First-principles data

[r2SCAN] Si-site Ni at the symmetric tilt grain boundary with (114) boundary plane and [1-10] tilt axis in C11b WSi2, most favorable segregation site, 1 solute per 0.82 nm²: d_min(Ni-Si) at the Ni solute = 2.20 Å, d_min(Ni-W) at the Ni solute = 2.59 Å, Bader partial charge of the Ni impurity atom = -0.68 e, local magnetic moment of the Ni solute from Hirshfeld analysis = 0.00 μB, Voronoi volume of the Ni solute = 12.5 Å3